Computed values

crystal & space group & case & theory & remark & result \\
\hline
CNH* → NH* + C* on Si-terminated Mo$_{3}$Si(110) & - & - & harmonic transition-state theory on rev-vdW-DF2 & this method missed its lab check on barriers & log10(k$_{f}$/s⁻¹) at 200 °C -0.7; log10(k$_{f}$/s⁻¹) at 300 °C 1.3; log10(k$_{f}$/s⁻¹) at 400 °C 2.7; log10(k$_{rev}$/s⁻¹) at 300 °C, per site at unit coverages 2.8 \\
reaction MoCp(CO)2(NO)(g) + 3 O2(g) → Mo(s) + 3 CO2(g) + HCN(g) + 3 CO(g) + 2 H2(g) & - & - & ωB97M-V with measured sublimation enthalpies & this method missed its lab check & change in enthalpy on reaction, ΔH, at 298 K -12.40 eV \\
low-cristobalite SiO$_{2}$ (101) facet terminated by single silanols at 4.9/nm² & - & Si atom (in H3OSi; bonded to 2 H and O, and to O of the surface) of the adsorbed product of the step O-SiH2I* + H2O → O-SiH2(OH)* + HI (earlier: SiH2I2 binds at O-H and loses I as HI), coverage 0.61 per nm² & r2SCAN+rVV10 & the product may have lower forms & Si-H bond length (min) 1.47 Å; d$_{max}$(Si–H) 1.48 Å; interatomic distance between bonded Si and O atoms 1.64 Å; d(Si–O_surf) 1.62 Å; z − z(top heavy atom of the adsorbate-free surface) 1.5 Å \\
AlN (aluminium nitride) & P6$_{3}$mc, #186 & ordered substitutional alloy with Be occupying 1/8 of the Al sites, wurtzite structure, neutral Al7BeN8 cell of symmetry P3m1, in shear on (10-10) along [-12-10], other stresses relaxed & DFT-PBEsol & - & τ$_{true}$ at shear strain γ = 1.4% 1.22 GPa; τ$_{true}$ at shear strain γ = 3.5% 3.08 GPa; τ$_{true}$ at shear strain γ = 7% 6.23 GPa; τ$_{true}$ at shear strain γ = 10.5% 9.11 GPa; τ$_{true}$ at shear strain γ = 14% 11.5 GPa; τ$_{true}$ at shear strain γ = 17.5% 13.4 GPa \\
interstitial F in amorphous In-Ga-Zn oxide (In:Ga:Zn = 1:3:2) & - & at a site where it rests at charge -1 as a fluoride ion, with F bonded to Ga at 1.87 Å, Zn at 2.27 Å, Fermi level at the conduction band minimum, against ½F2 & HSE06 (relaxed in HSE06) & a learned potential made the glass; not checked against measurements; one site in one model & defect formation energy, q = -1 -3.28 eV \\
reaction TaBr$_{2}$* + H* → TaBr* + HBr* on Al-terminated Al$_{3}$Ta(110) & - & - & harmonic transition-state theory on RPBE//rev-vdW-DF2 & - & log10 of the forward rate constant in site⁻¹ s⁻¹ at 200 °C and unit coverages -4.1; log10 of the forward rate constant in site⁻¹ s⁻¹ at 300 °C and unit coverages -1.0; log10 of the forward rate constant in site⁻¹ s⁻¹ at 400 °C and unit coverages 1.2; log10(k$_{rev}$/s⁻¹) at 300 °C, per site at unit coverages 11.5 \\
pristine (0001) face of beta-Si$_{3}$N$_{4}$ & - & band of the rock of CH3 bonded to N (mixed with the rock of CH3 bonded to C; twist of CH2 bonded to C and N; the highest in wavenumber of 3 such; one mode per cell) at the reacting site after the step Hf(NEtMe)4 → Hf(NEtMe)3* + NEtMe*, 1.5 nm² cell & rev-vdW-DF2 & not checked against measurements; the product may have lower forms & integrated IR absorption intensity per cell, polarised along the surface normal 2.4 km/mol \\
w-Al$_{0.67}$Sc$_{0.33}$N:Ga with Ga at 16.7% of cation sites & - & (0001) film at +2% biaxial strain, one quasi-random Al24Sc16Ga8N48 cell, lowest unconstrained path found for polarization reversal in 48 formula units & DFT (LDA) & not checked against measurements & polarization reversal barrier 58.5 meV per formula unit \\
otherwise H-passivated Si(110) surface & - & reaction Si3H8(g) → Si3H7* + H* (dissociative adsorption) at two bonded surface atoms (bare Si and bare Si), 1.25 nm² cell & r2SCAN+rVV10 & this method missed its lab check on barriers & energy barrier relative to the adsorbed reactants 0.40 eV; energy of the transition state with respect to the infinitely separated reactants -0.24 eV; E$_{a}$ (reverse) 2.28 eV; overall barrier height, max(E$_{j}$ − E$_{i}$) over all states i and later states j 0.40 eV \\
formation of HCl* and OH* from H$_{2}$O* and Cl* on the Si-terminated (011) facet of PtSi (unit cell with b < a < c) & - & - & rev-vdW-DF2 & - & r(O···H) of the scissile bond in the transition structure 1.56 Å; r(H···Cl) of the newly forming bond in the transition structure 1.38 Å; modulus of the imaginary harmonic frequency of the transition structure on a rigid slab 47 cm⁻¹; net charge on the adsorbate at the saddle point (Bader partitioning) -0.74 e; ZPE correction to the forward barrier -0.11 eV \\
w-AlN:Y with Y at 16.7% of cation sites & - & (0001) film at -3% biaxial strain, one quasi-random Al40Y8N48 cell & r2SCAN+rVV10 & not checked against measurements & a lattice parameter 3.127 Å; lattice constant c 5.195 Å \\
a-Al$_{2}$O$_{3}$ with a surface OH coverage of 7.2 per nm² & - & reaction [C4H12NSi]* + Ru(tmm)(CO)3 → [C4H12NSi]Ru(tmm)(CO)2* + CO (Ru(tmm)(CO)3 = tricarbonyl(trimethylenemethane)ruthenium) at a full inhibitor layer of bis(dimethylamino)dimethylsilane (bound by SiMe2(NMe2)2 + H* → SiC4H12N* + C2H7N; 1.8 per nm²), less one molecule per cell,, 1.11 nm² cell & optB88-vdW//r2SCAN+rVV10 & not checked against measurements; one patch of a glass that a learned potential made; the slab has a lower form & reaction energy to the adsorbed products, relative to the separated reactants 0.32 eV; ΔE, separated reactants → separated products 0.59 eV \\
AlHI$_{2}$ adsorbate on Cu(111) & - & - & detailed balance with unit sticking on RPBE//rev-vdW-DF2 & the same calculation in rev-vdW-DF2 missed its lab check on binding energies & log10 of the desorption rate constant in s⁻¹ at 200 °C 7.6; log10 of the desorption rate constant in s⁻¹ at 300 °C 9.1; log10 of the desorption rate constant in s⁻¹ at 400 °C 10.2 \\
hydroxylated m-HfO$_{2}$(-111) slab with 2.3 singly coordinated and 2.3 bridge-bonded OH groups per nm² of surface & - & C atom (bonded to 3 H and N; one of 10 alike) of intact adsorbed Ta(NMe2)5, coverage 0.76 per nm² & r2SCAN ΔSCF on r2SCAN+rVV10 geometries & its lab check passed, but had no case like this; at best metastable, as a reacted form is lower & C 1s XPS binding energy referred to the vacuum level of the surface before adsorption and calibrated to a single measured peak 290.27 eV \\
RuAl & Pm-3m & randomly placed Mo atoms on Al sites, 11.8 per 100 lattice sites, or 24% of the Al sites & DFT-PBEsol & - & electronic density of states at the Fermi energy, N(E$_{F}$) 0.39 states/(eV atom) \\
amorphous InGaZnO$_{4}$ generated with a cooling rate of 3 K/ps & - & O atom (bonded to 2 In and 1 Zn; 2.41 Å from the defect) at an O vacancy holding two H (charge +2; as one H on metal and a hydroxyl; the missing O was bonded to 2 In, 1 Ga and 1 Zn; nearest metals Ga at 1.9 Å, Zn at 2.1 Å, In at 2.3 Å, In at 2.5 Å and Zn at 3.3 Å) & LAK on r2SCAN geometries & such values missed their lab check; a learned potential made the glass & ¹⁷O QCC (C_Q) 5.83 MHz \\